Calculations on ScFe4Sn intermetallic (space group #216) with r2SCAN meta-GGA yield a formation energy of -0.11 eV per atom. With r2SCAN+rVV10, we obtain for Tb2CBrCl (space group #156) a formation energy of -1.71 eV per atom. With r2SCAN+rVV10, we obtain for C20H34N4O4S2 (space group P-1) a formation energy of -0.26 eV per atom. Calculations on Nb2Ta4C3P3 (space group #15) with r2SCAN meta-GGA yield a formation energy of -0.86 eV per atom. With r2SCAN meta-GGA, we obtain for CaIn2Ga2 intermetallic (space group #139) a formation energy of -0.35 eV per atom. Calculations on Sc3Ga4Al2 intermetallic (space group #12) with r2SCAN meta-GGA yield a formation energy of -0.59 eV per atom. Calculations on Ni8Ir2Ga intermetallic (space group #12) with r2SCAN meta-GGA yield a formation energy of -0.08 eV per atom. Calculations on SrAuSn2 intermetallic (space group #11) with r2SCAN meta-GGA yield a formation energy of -0.60 eV per atom.